Calculated properties

DFT-PBEsol predicts that the band of the antisymmetric C-H stretch of CH3 bonded to N (the lower in wavenumber of 2 such; 5 modes per cell) at the reacting site after the step O-H* + HfCp(NMe2)3 → O-Hf(C5H5)(NMe2)2* + HNMe2 on α-cristobalite SiO2(101) with 4.9 single silanols per nm² (1.6 nm² cell) (remark: not checked against measurements; the product may have lower forms; rough, from few k-points) has an infrared band strength per cell, summed over the two in-plane axes of 130 km/mol.
rev-vdW-DF2 predicts that the band of the antisymmetric Si-H stretch of SiH3 bonded to Si (2 modes per cell) at the reacting site after the step SiH4(g) → SiH3* + H* (at two neighbouring top atoms (bare Si and bare Si)) on otherwise H-covered Si(111) (1.2 nm² cell) (remark: not checked against measurements; the product may have lower forms) has an IR intensity per cell with the field normal to the surface of 0.1 km/mol.
rev-vdW-DF2 predicts that the band of the scissor of NH2 bonded to Si (2 modes per cell) at the reacting site before the step N-H* + SiMe3Cl → N-SiMe3* + HCl on β-phase Si3N4 (0001) surface with areal densities of 6.0 NH2/nm² and 6.0 NH/nm² (cell area 1.5 nm²) (remark: not checked against measurements) has an IR intensity per cell with the field normal to the surface of 57 km/mol.